Simulation summary

| compound | symmetry | system | method | remark | result |
|---|---|---|---|---|---|
| cubic metallic rhodium | Fm-3m, cubic | (110) biaxial tension, equal in-plane strains, zero out-of-plane normal stress | DFT-r2SCAN | not checked against measurements; run without spin, though a magnetic state lies lower at the highest stress; in r2SCAN an instability sets in before the peak | first-peak true stress of the perfect crystal in biaxial tension 37.2 GPa; biaxial engineering strain ε_peak corresponding to the peak stress 14 %; ideal strength normalized by the biaxial modulus 0.064 |
| cubic titanium mononitride | Fm-3m, cubic | (100) biaxial tension, equal in-plane strains, zero out-of-plane normal stress | DFT-r2SCAN | not checked against measurements; in r2SCAN an instability sets in before the peak | first-peak true stress of the perfect crystal in biaxial tension 40.4 GPa; biaxial engineering strain ε_peak corresponding to the peak stress 16 %; ideal strength normalized by the biaxial modulus 0.057 |
| cubic molybdenum | Im-3m, cubic | (111) biaxial tension, equal in-plane strains, zero out-of-plane normal stress | RPBE | not checked against measurements; in r2SCAN an instability sets in before the peak | first-peak true stress of the perfect crystal in biaxial tension 35.6 GPa; biaxial engineering strain ε_peak corresponding to the peak stress 20 % |
| Ir | Fm-3m | in biaxial tension in (110), equal strains in the plane, free along its normal | DFT-PBEsol | not checked against measurements; in r2SCAN an instability sets in before the peak | first-peak true stress of the perfect crystal in biaxial tension 52.7 GPa; biaxial engineering strain ε_peak corresponding to the peak stress 14 % |
| hexagonal ruthenium metal | P63/mmc, hexagonal | (0001) biaxial tension, equal in-plane strains, zero out-of-plane normal stress | RPBE | not checked against measurements | first-peak true stress of the perfect crystal in biaxial tension 32.3 GPa; biaxial engineering strain ε_peak corresponding to the peak stress 12 % |
| Si | Fd-3m | in biaxial tension in (100), equal strains in the plane, free along its normal | DFT-PBEsol | not checked against measurements | first-peak true stress of the perfect crystal in biaxial tension 13.1 GPa; biaxial engineering strain ε_peak corresponding to the peak stress 14 % |
| cubic aluminium | Fm-3m, cubic | (111) biaxial tension, equal in-plane strains, zero out-of-plane normal stress | RPBE | not checked against measurements | first-peak true stress of the perfect crystal in biaxial tension 5.91 GPa; biaxial engineering strain ε_peak corresponding to the peak stress 12 % |
| orthorhombic nickel monosilicide | Pnma, orthorhombic | MnP-type cell with c > a > b, balanced biaxial tensile strain in (100), normal direction unconstrained | RPBE | not checked against measurements; not well converged with the k-mesh, so an early peak may not be real | first-peak true stress of the perfect crystal in biaxial tension 11.5 GPa; biaxial engineering strain ε_peak corresponding to the peak stress 7 % |
| cubic germanium | Fd-3m, cubic | (111) biaxial tension, equal in-plane strains, zero out-of-plane normal stress | DFT-PBEsol | not checked against measurements | first-peak true stress of the perfect crystal in biaxial tension 12.1 GPa; biaxial engineering strain ε_peak corresponding to the peak stress 20 % |
| hexagonal aluminium nitride | P63mc, hexagonal | WZ, isotropic in-plane tensile strain in (11-20), out-of-plane σ_zz = 0 | HSE06 on r2SCAN geometries | not checked against measurements | biaxial σ_ideal (est. at r2SCAN peak strain) 42.6 GPa |
| Ga2O3 | C2/m | β-gallia-type structure, axes b < c < a, β = 104°, in biaxial tension in (001), equal strains in the plane, free along its normal | DFT-PBEsol | not checked against measurements; in r2SCAN an instability sets in before the peak | first-peak true stress of the perfect crystal in biaxial tension 26.0 GPa; biaxial engineering strain ε_peak corresponding to the peak stress 10.5 % |
| cubic indium(III) phosphide | F-43m, cubic | (100) biaxial tension, equal in-plane strains, zero out-of-plane normal stress | RPBE | not checked against measurements | first-peak true stress of the perfect crystal in biaxial tension 9.67 GPa; biaxial engineering strain ε_peak corresponding to the peak stress 22 % |
| cubic tantalum metal | Im-3m, cubic | (111) biaxial tension, equal in-plane strains, zero out-of-plane normal stress | RPBE | not checked against measurements; in r2SCAN an instability sets in before the peak | first-peak true stress of the perfect crystal in biaxial tension 32.2 GPa; biaxial engineering strain ε_peak corresponding to the peak stress 24 % |
| cubic ruthenium monoaluminide | Pm-3m, cubic | (100) biaxial tension, equal in-plane strains, zero out-of-plane normal stress | RPBE | not checked against measurements; in r2SCAN an instability sets in before the peak | first-peak true stress of the perfect crystal in biaxial tension 28.4 GPa; biaxial engineering strain ε_peak corresponding to the peak stress 16 % |
| orthorhombic titanium disilicide | Fddd, orthorhombic | C54 structure, axes b < a < c, in biaxial tension in (001), equal strains in the plane, free along its normal | DFT-r2SCAN | not checked against measurements | first-peak true stress of the perfect crystal in biaxial tension 20.7 GPa; biaxial engineering strain ε_peak corresponding to the peak stress 18 %; ideal strength normalized by the biaxial modulus 0.060 |
| hexagonal carborundum | P63mc, hexagonal | 4H polytype, (10-10) biaxial tension, equal in-plane strains, zero stress normal to the plane | HSE06 on r2SCAN geometries | not checked against measurements; in r2SCAN an instability sets in before the peak | biaxial σ_ideal (est. at r2SCAN peak strain) 49.3 GPa |
| NiAl | Pm-3m | in biaxial tension in (110), equal strains in the plane, free along its normal | RPBE | not checked against measurements | first-peak true stress of the perfect crystal in biaxial tension 16.7 GPa; biaxial engineering strain ε_peak corresponding to the peak stress 12 % |
| trigonal silicon dioxide | P3121, trigonal | α-quartz prototype, biaxial tensile loading, ε_xx = ε_yy, σ_zz = 0, z ⊥ (10-10) | DFT-PBEsol | not checked against measurements; the crystal gives way abruptly | first-peak true stress of the perfect crystal in biaxial tension 32.5 GPa; biaxial engineering strain ε_peak corresponding to the peak stress 22 % |
| cubic copper | Fm-3m, cubic | (100) biaxial tension, equal in-plane strains, zero out-of-plane normal stress | DFT-r2SCAN | not checked against measurements | first-peak true stress of the perfect crystal in biaxial tension 3.48 GPa; biaxial engineering strain ε_peak corresponding to the peak stress 5 %; ideal strength normalized by the biaxial modulus 0.025 |
| monoclinic hafnium dioxide | P21/c, monoclinic | baddeleyite phase, a < b < c, β = 100°, equibiaxial tensile strain in the (100) plane, relaxed along the plane normal | RPBE | not checked against measurements; the functionals may not fail in the same way | first-peak true stress of the perfect crystal in biaxial tension 8.34 GPa; biaxial engineering strain ε_peak corresponding to the peak stress 3 % |
| C | Fd-3m | in biaxial tension in (111), equal strains in the plane, free along its normal | HSE06 on r2SCAN geometries | not checked against measurements | biaxial σ_ideal (est. at r2SCAN peak strain) 105.9 GPa |
| tetragonal moly disilicide | I4/mmm, tetragonal | C11b crystal, stretched equibiaxially in the (100) plane, thickness unconstrained | DFT-PBEsol | not checked against measurements; in r2SCAN an instability sets in before the peak | first-peak true stress of the perfect crystal in biaxial tension 30.6 GPa; biaxial engineering strain ε_peak corresponding to the peak stress 12 % |
| hexagonal gallium(III) nitride | P63mc, hexagonal | WZ, isotropic in-plane tensile strain in (10-10), out-of-plane σ_zz = 0 | RPBE | not checked against measurements; in r2SCAN an instability sets in before the peak | first-peak true stress of the perfect crystal in biaxial tension 26.6 GPa; biaxial engineering strain ε_peak corresponding to the peak stress 14.9 % |